r2SCAN molecular dynamics gives one impact of a neutral 50 eV Ar atom on pristine Si(100) in the p(2×2) asymmetric-dimer structure (incident at 75° from the normal, on a line that passes 0.90 Å from Si at the top and 1.96 Å from Si 0.7 Å below the top, slab at 0 K, at the moment of the greatest force on the projectile) (remark: one trajectory, not a mean) a force on the projectile of 29.6 eV/Å, a distance from the projectile to the nearest Si atom of 1.58 Å, a depth of the projectile (below the host's highest atom, negative above it) of -1.25 Å and a kinetic energy of the projectile of 37.75 eV.
r2SCAN+rVV10 on r2SCAN geometries gives one impact of a neutral 15 eV Ar atom on rearranged form of amorphous SiO2 with F (incident along the normal, aimed at a point 0.1 Å from the highest Si atom, on a line that passes 0.89 Å from F 0.8 Å above the top and 0.10 Å from Si 0.4 Å below the top, slab at 0 K, at the moment of the greatest force on the projectile) (remark: not checked against measurements; one trajectory, not a mean; a learned potential made the glass) a potential energy (relative to the slab at rest and the projectile far away) of 4.49 eV.
optB88-vdW//r2SCAN+rVV10 predicts that N,N-dimethylaniline adsorbed on clean Cu(111) surface (surface cell area 0.88 nm²) (remark: not checked against measurements) has a molecular adsorption energy (negative if bound) of -1.09 eV.
RPBE ΔSCF on r2SCAN+rVV10 geometries gives a Mo atom (bonded to 4 N, and to O and Ru of the surface) of intact adsorbed Mo(NMe2)4 on Ru(0001) slab with an ordered (2×2) overlayer of O adatoms in threefold hcp positions (¼ monolayer) (adsorption density 0.99 nm⁻²) (remark: its lab check passed, but had no case like this; partly dissociated, with a bond stretched by over 18%; its calibration, in a metal, may not carry over; less sure for a transition metal in a compound) a core-level Mo 3d5/2 binding energy (from the Fermi level, calibrated to one measured line) of 228.88 eV.
r2SCAN on r2SCAN+rVV10 geometries predicts that a surface N atom (bonded to H and Si, and to Ti of the adsorbate; donating an H bond to N; 0.1 Å above the adsorbate-free surface's top heavy atom) beside the adsorbed product of the step N-H* + Ti(NMe2)4 → N-Ti(NMe2)3* + HNMe2 on β-Si3N4(0001) surface with 6.0 NH2 and 6.0 NH groups per nm² (adsorption density 0.67 nm⁻²) (remark: the product may have lower forms) has a Bader charge of N (ground state) of -1.76 e and a Bader charge of N (with the core hole, counting its charge) of -1.46 e.
ωB97X-D3(BJ) gives gaseous SbH2(SMe)⁻ (doublet, anion of: dihydrido(methanethiolato)antimony) a Hirshfeld charge on the Sb atom of -0.24 e, a Hirshfeld charge on each lone H on the central Sb of -0.09 e, a Hirshfeld charge on the methanethiolato ligand of -0.58 e, a Hirshfeld spin population on the Sb atom of 0.67, a Hirshfeld spin population on each lone H on the central Sb of 0.01 and a Hirshfeld spin population on the methanethiolato ligand of 0.31.
r2SCAN+rVV10 predicts that a free-standing brookite TiO2(100) slab with 6 cation layers (clean slab, indexed to a 9.2 × 5.4 × 5.1 Å bulk cell) (remark: not checked against measurements) has a surface energy (mean of both faces) of 1.37 J/m² and a magnitude of the difference between its faces' vacuum levels of 0.00 eV.
a collision-limit estimate on CCSD(T)//PBE0-D3(BJ) gives the gas-phase reaction NiI2 → NiI + I (remark: not checked against measurements; spin-orbit coupling is treated only roughly; the program warned about an electronic state) a log10 of an upper bound on the high-pressure rate constant in s⁻¹ (200 °C) of -8.2, a log10 of an upper bound on the high-pressure rate constant in s⁻¹ (300 °C) of -3.9 and a log10 of an upper bound on the high-pressure rate constant in s⁻¹ (400 °C) of -0.9.
r2SCAN+rVV10 gives Sr-doped antipolar orthorhombic Pbca HfO2 with 3.12% Sr on the cation sites and 1.56% charge-compensating O vacancies on the O sites (polar-phase (111) in-plane lattice, ε_∥ = +2%, this phase in its lowest-energy epitaxial orientation, single quasirandom Hf31SrO63 supercell) (remark: not checked against measurements) a computed band gap (counting any defect levels) of 4.68 eV.
r2SCAN with semicore states predicts that an In atom (bonded to 4 O at 2.03 to 2.12 Å) in amorphous In-Ga-Zn-O (In:Ga:Zn = 5:1:3) (quenched sample no. 2, free of defects) (remark: such values missed their lab check, which had only other elements; a learned potential made the glass) has a quadrupole coupling C_Q of ¹¹⁵In of -286 MHz.
HSE06 (partly with r2SCAN force constants) + T-matrix and Boltzmann transport predicts that erbium on the indium site in rhombohedral GaInZnO4 (R3m) (ordered cell, neutral defect density 1e20 cm⁻³) (remark: the same calculation in r2SCAN missed its lab check; the real, disordered material conducts heat much less well) has a mean phonon-defect scattering rate from the force-constant change alone (0.5 THz) of 0.0013 ns⁻¹, a mean phonon-defect scattering rate from the force-constant change alone (1 THz) of 0.019 ns⁻¹, a mean phonon-defect scattering rate from the force-constant change alone (1.5 THz) of 0.092 ns⁻¹, a mean phonon-defect scattering rate from the force-constant change alone (2 THz) of 5.4 ns⁻¹, a mean phonon-defect scattering rate from the force-constant change alone (3 THz) of 15 ns⁻¹ and a mean phonon-defect scattering rate from the force-constant change alone (4 THz) of 11 ns⁻¹.
vdW-DF2 gives HfCl4 adsorbed on bare W(110) (coverage 0.88 per nm², intact) a shortest bond from adsorbate Hf to surface W of 2.83 Å.
r2SCAN+rVV10 gives an antiparallel bilayer of WS2 on MoS2 midway between AbA BaB and AbA CbC stacking (stacking labeled bottom to top, anions in uppercase, strained to a common lattice constant, applied out-of-plane field D/ε0, positive upward, fixed atomic positions) (remark: not checked against measurements) an energy relative to AbA BaB stacking at -2 V/nm of 19.89 meV per unit cell, an energy relative to AbA BaB stacking at -1 V/nm of 19.91 meV per unit cell, an energy relative to AbA BaB stacking at -0.4 V/nm of 19.93 meV per unit cell, an energy relative to AbA BaB stacking at 0 V/nm of 19.93 meV per unit cell, an energy relative to AbA BaB stacking at 0.4 V/nm of 19.94 meV per unit cell and an energy relative to AbA BaB stacking at 1 V/nm of 19.95 meV per unit cell.
r²SCAN predicts that Si3Ge (P-4m2) at a substitutional Bi doping level of 1.5×10²¹/cm³ (12.5% of Ge positions) (chemically ordered alloy, periodic neutral impurities, r2SCAN lattice of the undoped host, spin-orbit coupling neglected) (remark: not checked against measurements) has a dopant scattering potential for electrons (rms matrix element times cell volume, between states 1.14 Å⁻¹ apart and 0.20 eV from the band edge) of 120 eV Å³.
r2SCAN+rVV10 on rescaled rev-vdW-DF2 geometries gives the Si-terminated IrSi(011) slab with one Sb atom substituted for Si in its uppermost atomic plane (c > a > b cell setting) (remark: the same calculation in rev-vdW-DF2 missed its lab check on pure metals) a substitution energy (Sb taken from gaseous SbH3 minus 3/2 H2, Si returned to solid Si) of -1.64 eV.
r2SCAN with spin–orbit coupling + a Boltzmann size-effect model gives cubic GaPtLi2 (F-43m) (grain-boundary-free, perfectly rough surfaces (p = 0), orientationally averaged) (remark: not checked against measurements; its bulk resistivity comes from a calculation that missed its lab check) a thin-film resistivity at 295 K (5 nm thick) of 17.4 μΩ cm, a thin-film resistivity at 295 K (10 nm thick) of 13.3 μΩ cm, a thin-film resistivity at 295 K (20 nm thick) of 11.1 μΩ cm and a thin-film resistivity at 295 K (50 nm thick) of 9.78 μΩ cm.
DFT-LDA gives Al-substituted polar orthorhombic HfO2 with Al on 12.5% of cation sites and 3.12% of the O sites vacant to compensate it (at zero stress, single quasirandom Hf28Al4O62 supercell without domain walls, tensor axes: 1 long axis, 3 along P (P = 0 in fluorite)) (remark: not checked against measurements; a more distorted form of the stress-free polar phase is lower) a piezoelectric constant e33 of -2.09 C/m², a piezoelectric constant e31 of -1.60 C/m², a piezoelectric constant e32 of -1.53 C/m², a piezoelectric constant e15 of -0.08 C/m² and a piezoelectric constant e24 of 0.60 C/m².
ωB97X-D3(BJ) predicts that the gas-phase silylation Ni(CH2CHCH2)Cp + Si2H6 → Ni(SiH3)Cp + SiH3CH2CHCH2 has a Ni-Si distance (new bond in the first product) of 2.32 Å, a Ni-Si Mayer bond order (new bond in the first product) of 0.95, a Hirshfeld charge on the Ni in the first product of 0.20 e, a Si-C distance (new bond in the second product) of 1.88 Å, a Si-C Mayer bond order (new bond in the second product) of 1.03 and a Hirshfeld charge on the Si in the second product of 0.31 e.
DFT-LDA predicts that Ruddlesden-Popper Sr2TiO4 with 2 La for Sr and 2 Sc for Ti in 4 formula units (lowest arrangement found, stress-free, space group Pc, the ideal Ruddlesden-Popper cell's axes a ≤ b) (remark: not checked against measurements; includes local shifts around the defects) has a mean polar displacement of Ti along a of 0.014 Å, a mean polar displacement of Ti along b of 0.014 Å, a mean polar displacement of Ti along c of 0.075 Å and an ionic polarization from formal charges of 6.0 μC/cm².
r2SCAN with semicore states gives an O atom (bonded to 2 In and 2 Zn at 2.01 to 2.31 Å) in amorphous In-Ga-Zn-O (In:Ga:Zn = 3:1:2) (quenched sample no. 6, free of defects) (remark: such values missed their lab check; a learned potential made the glass) a quadrupole coupling C_Q of ¹⁷O of -2.50 MHz.
rev-vdW-DF2//r2SCAN+rVV10 gives the ligand transfer F* + HCOOH → HCOO* + HF, which hands HCOO to a top Hf atom (originally bonded to 5 F and 1 O) on amorphous HfO2 film surface carrying 6.7 fluorine atoms per nm² (1.19 nm² supercell) (remark: not checked against measurements; one patch of a glass that a learned potential made; the surface is metastable, as it has a lower form) an adsorption energy before reaction (negative if bound) of -1.29 eV, a reaction energy (from the separated reactants to the separated products) of -0.04 eV, a reaction energy (from the separated reactants to the adsorbed products, before desorption) of -0.60 eV, a desorption energy of the gaseous product of 0.56 eV and a reaction energy (from the separated reactants to the separated products, in the surface's lowest form found) of -0.11 eV.
r2SCAN+rVV10 on rescaled rev-vdW-DF2 geometries gives one Ag atom replacing one Al atom 4.0 Å under the Al-terminated (110) face of Al3Ti (remark: the same calculation in rev-vdW-DF2 missed its lab check on pure metals) a substitution energy (Ag taken from solid Ag, Al returned to solid Al) of 1.61 eV.
ωB97M-V//ωB97X-D3(BJ) predicts that the gas-phase electron-impact dissociative ionization e + GeHF3 → GeF3⁺ + H + 2e (remark: not checked against measurements) has a thermochemical threshold energy at 0 K of 13.69 eV.
DFT-LDA predicts that Ba-substituted polar orthorhombic Hf0.5Zr0.5O2 with Ba on 3.12% of cation sites and 1.56% of the O sites vacant to compensate it (coherently strained (001) film, -1% biaxial, disorder represented by one Zr16Hf15BaO63 quasirandom cell, single ferroelectric domain, 1-axis long, 3-axis parallel to the fluorite-referenced polarization) (remark: not checked against measurements) has an elastic constant C11 of 422 GPa, an elastic constant C22 of 369 GPa, an elastic constant C33 of 377 GPa, an elastic constant C23 of 130 GPa, an elastic constant C13 of 136 GPa and an elastic constant C12 of 177 GPa.